| Crystal | Symmetry | Case | Method | Result |
|---|---|---|---|---|
| GeSn3S7Se | P3m1 | - | hybrid DFT (HSE06) | mean electron mass 0.53 m_e |
| InGa2P3 | I-4m2 | +3% biaxial (001) strain at constant perpendicular cell length | DFT (r2SCAN) | mean distance to the nearest neighbour 2.452 Å; shortest distance from Ga to its first shell of neighbours 2.427 Å; longest distance from Ga to its first shell of neighbours 2.434 Å |